Simulation summary

According to SG4, stannite Cu2CdGeS4 has an electron effective mass of 0.09 m0.

According to HSE06+D3(BJ), Te2Se [P63mc] has an electron effective mass of 0.12 m0.

At the optB88-vdW level, an isolated sheet of ordered MoSe1.5Te0.5 [C2/m] (1 layer) shows an electron effective mass of 0.65 m0.

According to DFT-HSE06, SrPbSe2 [P4/mmm] has an electron effective mass of 0.16 m0.

According to DFT-PBEsol, Ga5BAs6 [Pm] (remark: doubtful: the gap is so narrow that the bands may be inverted) has an electron effective mass of 0.06 m0.

According to TASK, WSSe [Pm] has an electron effective mass of 0.53 m0.

According to DFT-PBEsol, Mg3BeCd2Se6 [P1] has an electron effective mass of 0.16 m0.

According to rVV10, an isolated sheet of ThNAt [P4/nmm] (3 layers) has an electron effective mass of 0.58 m0.